Compound  Space group  Theory  Result
orthorhombic BaCa2Au6  Immm  r²SCAN  electron occupation of the 5p subshell per barium atom 6.0; barium 5p band centre (filled states only, Fermi level at zero) -13.80 eV; electron occupation of the 5d subshell per gold atom 9.8; gold 5d band centre (filled states only, Fermi level at zero) -4.34 eV
LaRhS  P-6m2  r²SCAN  electron occupation of the 3p subshell per sulfur atom 4.4; sulfur 3p band centre (filled states only, Fermi level at zero) -5.06 eV